Calculated properties

At the DFT-r2SCAN level, an O atom (bonded to 3 In; to 4 In without the defect; 3.84 Å from the defect) at interstitial H (charge -1; as H on metal; nearest metals In at 1.7 Å, Ga at 2.9 Å, In at 2.9 Å, Ga at 3.4 Å and Ga at 3.5 Å) in amorphous InGaZnO4 of low density (5.53 g/cm³) (remark: not checked against measurements; a learned potential made the glass; usually not the lowest form at this charge; includes a lasting rearrangement of the glass; without the cell's charged background, about 0.2 eV higher per unit of positive charge; with the core hole its sign may differ) shows a ΔE_B(O 1s, initial state) with respect to the pristine-film O average of -0.51 eV and an initial-state oxygen 1s core-electron binding energy minus that of the same atom without the defect of -0.05 eV.
At the DFT-r2SCAN level, an In atom (bonded to 5 O; to 6 O without the defect; 2.89 Å from the defect) at interstitial H (charge -1; as H on metal; nearest metals Zn at 1.7 Å, In at 1.9 Å, In at 2.9 Å, Zn at 3.1 Å and In at 3.5 Å) in amorphous In-Ga-Zn-O (In:Ga:Zn = 5:1:3) (remark: not checked against measurements; a learned potential made the glass; usually not the lowest form at this charge; includes a lasting rearrangement of the glass; without the cell's charged background, about 0.2 eV higher per unit of positive charge; with the core hole its sign may differ) shows a ΔE_B(In 1s, initial state) with respect to the pristine-film In average of 0.04 eV and an initial-state indium 1s core-electron binding energy minus that of the same atom without the defect of 0.40 eV.
According to ωB97X-D3(BJ), gaseous Rh(O)H (name: hydridooxorhodium) has a zero-point vibrational energy of 0.219 eV.
At the r²SCAN+rVV10 level, the reaction AlMe3 → AlMe2* + Me* (AlMe3 = trimethylaluminium) at a full inhibitor layer of (dimethylamino)trimethylsilane (bound by SiMe3(NMe2) → SiC5H14N* + ½ H2; 1.9 per nm²) on bare Ru(0001) (1.57 nm² cell) (remark: not checked against measurements; other bonds change too; the inhibitors move aside, over an unknown barrier) shows a reaction energy to the adsorbed products, relative to the separated reactants of -1.78 eV.
According to ωB97M-V//r²SCAN+rVV10, the reaction O-H* + Hf(NEtMe)4 → O-Hf(NEtMe)3* + HNEtMe (Hf(NEtMe)4 = tetrakis(ethylmethylamido)hafnium) on a-Al2O3 (7.2 OH/nm²) (2.22 nm² of surface per supercell) (remark: not checked against measurements; one patch of a glass that a learned potential made; the slab has a lower form) has a reaction energy to the adsorbed products, relative to the separated reactants of -2.04 eV, a reaction energy between isolated reactants and isolated products of -1.92 eV and a reaction energy for desorption of the gaseous product of 0.12 eV.
At the DFT-HSE06 level, As on O's site in wurtzite ZnO (P63mc) (charge +1, spin 1, about C1 symmetry, nucleus: Zn with 3 O at 1.92 Å and 1 As at 2.47 Å, 2.47 Å from the atom with the most spin) shows a zinc-67 nuclear quadrupole coupling constant (NQCC) of 47.6 MHz, an asymmetry parameter η of 0.04, a spin density integrated over the atom's Voronoi cell of 0.119 electrons, a local s-channel spin population (PAW-sphere projection) of -0.001 electrons, an atomic p spin population ρ_p (PAW sphere) of 0.031 electrons and a d contribution to the site's PAW-sphere spin magnetisation of 0.038 electrons.
At the r²SCAN-D4//ωB97X-D3(BJ) level, gaseous SeF⁺ (triplet, cation of: selenium monofluoride) (remark: the singlet is spin-contaminated, so the true gap is probably about twice this) shows a singlet–triplet electronic energy gap (E_S − E_T) of 0.38 eV.
At the r²SCAN+rVV10//rev-vdW-DF2 level, the reaction SiH* → H* + Si* on Mo(321) (remark: the same calculation in rev-vdW-DF2 missed its lab check) shows an activation energy (E_a) relative to the adsorbed reactant state of 0.04 eV.
At the r²SCAN-D4//ωB97X-D3(BJ) level, the reaction ZrH2F(g) → ZrH2(g) + F(g) (remark: not checked against measurements) shows a BDE(0 K) of 6.86 eV.
At the optB88-vdW//rev-vdW-DF2 level, the reaction Hf(N(CH3)2)3N* → Hf(N(CH3)2)3* + N* on Hf/N-terminated HfN(100) (remark: the same calculation in rev-vdW-DF2 missed its lab check; the program warned about an electronic state) shows an activation energy (E_a) relative to the adsorbed reactant state of 2.94 eV.
According to transition-state theory on rev-vdW-DF2//r²SCAN+rVV10, the reaction O-H* + PCl3 → O-PCl2* + HCl on methyl-functionalized amorphous SiO2 (model of SiOCH) with 2.8 Si-CH3/nm² and 1.4 OH/nm² (1.45 nm² supercell, gas pressure 10 Pa) (remark: this method missed its lab check on sticking probabilities; one patch of a glass that a learned potential made; the slab may have a lower form) has an Arrhenius activation energy of the surface reaction starting from the adsorbed state at 250 °C of 1.30 eV, a log10[k(250 °C)/s⁻¹] for the adsorbed precursor state reacting of -0.9, a log10 of the back-reaction rate constant in s⁻¹ at 250 °C of -2.2 and a log10 of the reactive sticking probability at 250 °C of -13.5.
According to r²SCAN+rVV10, a free-standing (110) film of 10 cation layers cut from zinc blende (F-43m) AlN (hkl for a 4.4 × 4.4 × 4.4 Å cell, 2×2 in-plane cell, +3 HF per face per 54 Å²) (remark: not checked against measurements) has a Δd_1,2/d_bulk (cation layers counted from the surface, average of both surfaces) of -2.2 %, a Δd_2,3/d_bulk (cation layers counted from the surface, average of both surfaces) of 0.3 %, a Δd_3,4/d_bulk (cation layers counted from the surface, average of both surfaces) of -0.1 %, a Δd_4,5/d_bulk (cation layers counted from the surface, average of both surfaces) of 0.0 % and a Δd_5,6/d_bulk (cation layers counted from the surface, average of both surfaces) of 0.0 %.
At the ωB97M-V/SMD//B3LYP-D4 level, water attack on cluster-modeled SiGe (Si(GeH3)(OH)2-GeH3) with Si-Ge bond rupture in aqueous solution (+3 explicit H2O, pure H2O, associative) (remark: this method missed its lab check; ωB97M-V's barriers for Ge and SiGe are far above those from measured etch rates) shows a Gibbs free energy barrier at 25 °C (largest rise from the reactants or any preceding minimum) of 78.3 kJ mol⁻¹ and a log10 of the Eyring rate constant per bond (s⁻¹) in pure water at 25 °C of -0.9.
At the ωB97M-V/C-PCM//B3LYP-D4 level, Ge(GeH3)2F-H oxidation at the Ge-H bond (Ge cluster model, oxidant: AcOOH, solvent: water) (extra explicit H2O: 3, etchant: 1 mol/L, reaction type: multistep oxidation) (remark: this method missed its lab check; probably too high, as this functional overestimates saddles with a long O-O bond) shows a Gibbs energy of the second transition state relative to the separated reactants (Ge-O forms, H-O forms, Ge-H breaks, Ge-O breaks and O-O breaks, 25 °C) of 130.9 kJ/mol.
At the r²SCAN molecular dynamics level, one impact of a neutral 25 eV H atom on clean monoclinic HfO2(-111) surface (incident along the normal, on a line that passes 0.80 Å from O 1.2 Å below the top and 1.59 Å from Hf 1.2 Å below the top, slab at 0 K) (remark: the error in the total energy is over a tenth of the energy lost; the slab is thin for this impact; one trajectory, not a mean) shows a final E_k(remaining atoms) at t = 93 fs of 0.44 eV, a potential-energy increase ΔE_p in the final frame, at 93 fs of 0.64 eV and an accumulated damping loss E_damp to the surrounding solid at the last time step (t = 93 fs) of 0.11 eV.
According to r²SCAN-D4/SMD//B3LYP-D4, the aqueous cleavage of the Si-Si bond of Si(OH)F2-SiH3 (a cluster model of silicon) by water (3 further explicit waters, in pure water, associative path) (remark: this method missed its lab check) has a Gibbs free energy barrier at 25 °C (largest rise from the reactants or any preceding minimum) of 84.3 kJ mol⁻¹ and a log10 of the Eyring rate constant per bond (s⁻¹) in pure water at 25 °C of -2.0.